Computed values

| formula | symmetry | case | theory | remark | CQ(⁹¹Zr) [MHz] |
|---|---|---|---|---|---|
| monoclinic zirconium oxide | P2₁/c, No. 14 | N replacing O neighboring Nb replacing Zr, charge -1, spin 1/2, on the O site with 4 Zr at a mean 2.21 Å, about C1 symmetry, nucleus: Zr with 6 O at 2.07 to 2.31 Å and 1 N at 2.19 Å, 3.34 Å from the atom with the most spin | r2SCAN on HSE06 geometries | not checked against measurements | 30.8 |